* (0001) surface of β-Si3N4 covered by 6.0 NH2 and 6.0 NH per nm², reaction N-SiH(NMe2)2* + NH2 → N-SiH(NH2)(NMe2)* + NMe2 (ligand's substitution by a radical; following N-H* + SiH(NMe2)3 → N-SiH(NMe2)2* + HNMe2; the grafted Si is bonded to one NH of the surface), 1.50 nm² cell: rev-vdW-DF2//r2SCAN+rVV10 (remark: not checked against measurements; a barrierless path may exist) transition-state energy relative to the separated reactants -0.26 eV, activation energy of the reverse reaction starting from the adsorbed products 0.76 eV
* porous OSG (SiCOH) network of composition Si27C18O45H54 with three Si atoms for every two methyl groups, reaction Si-CH3 + CH3OH → Si-OCH3 + CH4 of one molecule with one Si-CH3 bond, lowest found in a search over such bonds: rev-vdW-DF2 on r2SCAN+rVV10 geometries (remark: barely checked against measurements; the glass is a bond-switching model; probably about 0.2 eV too low, to judge by coupled cluster on molecules) energy of the transition state with respect to the separated reactants (free molecule and glass) 1.45 eV
* hydrogenated amorphous silicon carbide (SiC:H) with 42% H (modelled as Si40C44H60), reaction Si-H + HBr → Si-Br + H2 of one molecule with one Si-H bond, at one 1.49 Å bond picked for a low transition state, with the attacked Si bonded to 1 H and 3 C, and the leaving H to 1 Si: r2SCAN on r2SCAN+rVV10 geometries (remark: barely checked against measurements; the glass is a bond-switching model; probably about 0.2 eV too low, to judge by coupled cluster on molecules) energy of the transition state with respect to the separated reactants (free molecule and glass) 0.96 eV, activation energy relative to the molecule's lowest-energy state next to the bond 0.64 eV
* a-Si:H (10% H, H12Si108 cell), reaction Si-H + CH3OH → Si-OCH3 + H2 of one molecule with one Si-H bond, at one 1.5 Å bond picked as typical, with the attacked Si bonded to H at 1.50, Si at 2.33, Si at 2.35 and Si at 2.48 Å, and the leaving H to 1 Si: r2SCAN+rVV10 (remark: barely checked against measurements; a learned potential made the glass; other bonds change too; some cells of the glass have a lower form; probably about 0.2 eV too low, to judge by coupled cluster on molecules; the highest of 2 saddles) energy of the transition state with respect to the separated reactants (free molecule and glass) 2.16 eV
* borophosphosilicate glass with three B and two P to 14 Si (modelled as Si28B6P4O75), reaction B-O + H2S → B-SH + H-O of one molecule with one B-O bond, at one 1.36 Å bond picked as typical, with the attacked B bonded to 3 O, and the leaving O to 1 B and 1 Si at an angle of 137° to the bond: r2SCAN on r2SCAN+rVV10 geometries (remark: barely checked against measurements; the glass is a bond-switching model; probably about 0.2 eV too low, to judge by coupled cluster on molecules; the attacked bond doesn't fully break) energy of the transition state with respect to the separated reactants (free molecule and glass) 2.17 eV, activation energy relative to the molecule's lowest-energy state next to the bond 1.77 eV
* OH-terminated α-quartz SiO2(0001) (9.7 geminal silanols/nm²), etch step (*O)2SiF2 + HF(g) + H2O(g) → (*O)SiF3 + *OH + H2O(g) (HF breaking the Si-O back bond, with H2O as the proton's relay), 1.44 nm² cell: ωB97M-V//r2SCAN+rVV10 (remark: r2SCAN+rVV10 missed its lab check on barriers; a higher saddle may lie on the way; a lower path may exist; the saddle covers only a later part of the step) transition-state energy relative to the separated reactants 0.01 eV